DFT results

| crystal | space group | case | theory | remark | result |
|---|---|---|---|---|---|
| bare, distorted (100) surface of cubic TaN | - | N atom (in N2; bonded to N, and to Ta of the surface) of reacted N2O (split into N2 (on Ta) and O (on Ta)), coverage 0.65 per nm² | r2SCAN on r2SCAN+rVV10 geometries | the thin slab distorts; the surface is metastable, as it has a lower form; other products may be lower | ground-state QTAIM charge of N -0.54 e; Bader charge on N in the core-hole state, including the charge of the hole -0.88 e; number of electrons gained by the adsorbate on core-hole formation from Bader analysis, which overestimates the charge transfer 1.06 |
| OH/H-terminated Si(100)-(2×1) (one of each per dimer, all OH on the same side of the dimer row) | - | N atom (in a molecule with no bond to the surface; bonded to 2 C and Si; accepting an H bond from O) of intact adsorbed SiMe3(NMe2), coverage 0.85 per nm² | r2SCAN on r2SCAN+rVV10 geometries | - | ground-state QTAIM charge of N -1.49 e; Bader charge on N in the core-hole state, including the charge of the hole -1.31 e; number of electrons gained by the adsorbate on core-hole formation from Bader analysis, which overestimates the charge transfer 0.11 |
| beta-silicon nitride | P6_3/m | vacancy–C defect pair (V_N–C_N), charge 0, on the N site with 3 Si at 1.73 Å and the N site with 3 Si at 1.73 to 1.74 Å, atom: N with 3 Si at 1.70 to 1.75 Å, 2.9 Å from the defect | r2SCAN meta-GGA | - | N Bader charge q (ground state) -2.32 e; defect-induced change in the Bader charge on nitrogen -0.01 e |
| pristine surface of amorphous InGaZnO4 | - | N atom (bonded to N, and to Zn of the surface) of intact adsorbed N2O, coverage 0.86 per nm² | r2SCAN on r2SCAN+rVV10 geometries | one small patch, and a learned potential made the glass; less sure, as electrons probably drifted into a level that the hole pulls down | Bader charge on N in the core-hole state, including the charge of the hole -0.35 e; number of electrons gained by the adsorbate on core-hole formation from Bader analysis, which overestimates the charge transfer 0.41 |
| OH-terminated α-cristobalite SiO2(101) bearing 4.9 single Si–OH groups per square nanometer | - | N atom (in C6H16NSi; bonded to 2 C and Si; accepting an H bond from O) of the adsorbed product of the step O-H* + SiMe3(NEt2) → O-SiMe2(NEt2)* + CH4, coverage 0.61 per nm² | r2SCAN on r2SCAN+rVV10 geometries | the product may have lower forms | ground-state QTAIM charge of N -1.49 e; Bader charge on N in the core-hole state, including the charge of the hole -1.32 e; number of electrons gained by the adsorbate on core-hole formation from Bader analysis, which overestimates the charge transfer 0.13 |
| bare CoSi2(111), ending in a Si-Co-Si trilayer | - | N atom (bonded to H, C and Si) of intact adsorbed SiH2(NHtBu)2, coverage 0.91 per nm² | r2SCAN on r2SCAN+rVV10 geometries | at best metastable, as a reacted form is lower | ground-state QTAIM charge of N -1.62 e; Bader charge on N in the core-hole state, including the charge of the hole -1.41 e; number of electrons gained by the adsorbate on core-hole formation from Bader analysis, which overestimates the charge transfer 0.37 |
| single N atom inserted into amorphous Ti37Al27C36 | - | in one cell, at the most stable site, with nearby atoms Al 1.95, Ti 2.04, Ti 2.07, Ti 2.16, Ti 2.23, Ti 2.50 Å away | r2SCAN meta-GGA | a learned potential made the glass | Bader atomic charge q(N) -1.96 e; estimated nitrogen partial volume v_N 2.8 Å3; Δr_max over all host atoms (found for C) 1.19 Å |
| bare RuAl(110) | - | N atom (bonded to 2 C and Si, and to Ru of the surface) of intact adsorbed SiMe3(NMe2), coverage 1.00 per nm² | r2SCAN on r2SCAN+rVV10 geometries | - | ground-state QTAIM charge of N -1.42 e; Bader charge on N in the core-hole state, including the charge of the hole -1.29 e; number of electrons gained by the adsorbate on core-hole formation from Bader analysis, which overestimates the charge transfer 0.39 |
| gaseous (3-aminopropyl)triethoxysilane (APTES) | - | N atom (bonded to 2 H and C), isolated molecule | r2SCAN on r2SCAN+rVV10 geometries | - | ground-state QTAIM charge of N -1.17 e; Bader charge on N in the core-hole state, including the charge of the hole -1.21 e |
| amorphous Si2N2O with 1.7 NH2, 3.4 OH and 3.4 NH per nm² | - | surface N atom (bonded to 2 H and Si; level with the surface's top heavy atom; one of 2 alike) | r2SCAN on r2SCAN+rVV10 geometries | one small patch, and a learned potential made the glass; the surface is metastable, as it has a lower form | ground-state QTAIM charge of N -1.65 e; Bader charge on N in the core-hole state, including the charge of the hole -1.43 e; range of initial-state N 1s core-level shifts among like atoms (max − min) 0.15 eV |
| bare AlN(10-10) | - | surface N atom (bonded to H and 3 Al; level with the adsorbate-free surface's top heavy atom) beside reacted H2 (split into H (on N) and H (on Al)), coverage 1.08 per nm² | r2SCAN on r2SCAN+rVV10 geometries | other products may be lower | ground-state QTAIM charge of N -2.05 e; Bader charge on N in the core-hole state, including the charge of the hole -1.61 e |
| amorphous Al2O3 bearing 7.2 fluorine atoms per square nanometer | - | N atom (bonded to 3 Si, and to Al of the surface) of intact adsorbed trisilylamine, coverage 0.90 per nm² | r2SCAN on r2SCAN+rVV10 geometries | one small patch, and a learned potential made the glass; the surface is metastable, as it has a lower form | ground-state QTAIM charge of N -2.34 e; Bader charge on N in the core-hole state, including the charge of the hole -1.76 e; number of electrons gained by the adsorbate on core-hole formation from Bader analysis, which overestimates the charge transfer 0.12 |